Computed values

r²SCAN+rVV10 run on Hf0.5Zr0.5O2 + 6.25 at.% La (cation basis), orthorhombic Pbca, antipolar, with 1.56% of O sites empty to balance the dopant charge, +1% biaxial strain relative to the polar phase's (001) plane, lowest-energy orientation for this phase, one Hf15Zr15La2O63 SQS cell finished: ECN of La = 6.5, average bond length of La = 2.394 Å, ECN of Hf = 6.8, average bond length of Hf = 2.139 Å, ECN of Zr = 6.6, average bond length of Zr = 2.151 Å